Simulation summary

AlSeCl in P-1
functional: DFT-LDA
highest phonon frequency at q = 0 for the cell used in the calculation: 544.2 cm⁻¹

MgLa2ZrO in P4/mmm
functional: MACE-MPA-0 (machine-learned potential)
highest phonon frequency at q = 0 for the cell used in the calculation: 411.5 cm⁻¹

Mg4TeSe3 in Pm-3m
functional: DFT (r2SCAN)
highest phonon frequency at q = 0 for the cell used in the calculation: 271.6 cm⁻¹
enthalpy of mixing ΔH_mix from the Fm-3m end members MgSe and MgTe: 46.27 meV atom⁻¹

TiSnO4 in I41md
functional: DFT (r2SCAN)
highest phonon frequency at q = 0 for the cell used in the calculation: 780.4 cm⁻¹
enthalpy of mixing ΔH_mix from the P42/mnm end members SnO2 and TiO2: 41.75 meV atom⁻¹

CsAuBr2 in C2/m
functional: DFT (PBEsol)
highest phonon frequency at q = 0 for the cell used in the calculation: 254.2 cm⁻¹

Ti3Co2Ag in P4/mmm
functional: MACE-MPA-0 (machine-learned potential)
highest phonon frequency at q = 0 for the cell used in the calculation: 316.4 cm⁻¹

CaMg5Ge2O2 in Imm2
functional: MACE-MPA-0 (machine-learned potential)
highest phonon frequency at q = 0 for the cell used in the calculation: 386.5 cm⁻¹

CoNiAs in P4/nmm
functional: DFT (PBEsol)
highest phonon frequency at q = 0 for the cell used in the calculation: 356.1 cm⁻¹

HgZn4Te3S2 in P1
functional: DFT (PBEsol)
highest phonon frequency at q = 0 for the cell used in the calculation: 297.1 cm⁻¹
enthalpy of mixing ΔH_mix from the I-4 end members HgZn4S5 and HgZn4Te5: 25.26 meV atom⁻¹
hole effective mass (harmonic mean over directions): 0.211 m_0

CuAgCdSnSSe3 in P1
functional: DFT (r2SCAN)
highest phonon frequency at q = 0 for the cell used in the calculation: 311.6 cm⁻¹
enthalpy of mixing ΔH_mix from the Cm end members Ag2CdSnSSe3 and Cu2CdSnSSe3: -1.425 meV atom⁻¹

YZrP in Fmmm
functional: MACE-MPA-0 (machine-learned potential)
highest phonon frequency at q = 0 for the cell used in the calculation: 255.4 cm⁻¹

MgBePb2P2As2 in P1
functional: DFT (r2SCAN)
highest phonon frequency at q = 0 for the cell used in the calculation: 535.1 cm⁻¹

stannite Ag2CdSnS4
functional: DFT (PBEsol)
highest phonon frequency at q = 0 for the cell used in the calculation: 328.4 cm⁻¹

Mg2Au4Se5S3 in P1
functional: DFT (r2SCAN)
highest phonon frequency at q = 0 for the cell used in the calculation: 352.2 cm⁻¹
enthalpy of mixing ΔH_mix from the I41/a end members MgAu2Se4 and MgAu2S4: 2.016 meV atom⁻¹

CsK2Nb3O9 in P3m1
functional: PET-OMat-S (machine-learned potential)
highest phonon frequency at q = 0 for the cell used in the calculation: 823.7 cm⁻¹

LaSeF in Cmcm
functional: hybrid DFT (HSE06)
highest phonon frequency at q = 0 for the cell used in the calculation: 377.4 cm⁻¹

KSrBi in P4/nmm
functional: vdW-DF2
highest phonon frequency at q = 0 for the cell used in the calculation: 142.1 cm⁻¹

Al2In2PAs3 in C2/m
functional: PET-OMat-S (machine-learned potential)
highest phonon frequency at q = 0 for the cell used in the calculation: 240.9 cm⁻¹
enthalpy of mixing ΔH_mix from the C2/m end members In4PAs3 and Al4PAs3: 23.99 meV atom⁻¹

Zn2SnSiAs4 in I-4
functional: hybrid DFT (HSE06)
highest phonon frequency at q = 0 for the cell used in the calculation: 386.0 cm⁻¹

AlO in I4/mmm
functional: HISS
highest phonon frequency at q = 0 for the cell used in the calculation: 771.4 cm⁻¹

Cu4Sn2S2Te3Se in P1
functional: DFT (r2SCAN)
highest phonon frequency at q = 0 for the cell used in the calculation: 278.3 cm⁻¹
enthalpy of mixing ΔH_mix from the Cmc21 end members Cu2SnSSe2 and Cu2SnSTe2: 5.686 meV atom⁻¹

RbNaS in P4/nmm
functional: DFT (PBEsol)
highest phonon frequency at q = 0 for the cell used in the calculation: 229.3 cm⁻¹

BeZn2SeS2 in P3m1
functional: DFT (r2SCAN)
highest phonon frequency at q = 0 for the cell used in the calculation: 538.1 cm⁻¹

AlIn3Sb4 in P-43m
functional: DFT (r2SCAN)
highest phonon frequency at q = 0 for the cell used in the calculation: 291.1 cm⁻¹
enthalpy of mixing ΔH_mix from the F-43m end members InSb and AlSb: 6.179 meV atom⁻¹